DFT results

According to r2SCAN+U, monoclinic CuMgV2O7 in #13 has an enthalpy of formation of -2.23 eV per atom.
At the r2SCAN+rVV10 level, rhombohedral CaAl3NOF12 in #160 shows an enthalpy of formation of -3.36 eV per atom.
According to r2SCAN meta-GGA, cubic VGe in #198 has an enthalpy of formation of -0.26 eV per atom.
At the r2SCAN+rVV10 level, orthorhombic Cd3O2Se in #62 (ISPIN = 1) shows an enthalpy of formation of -1.02 eV per atom.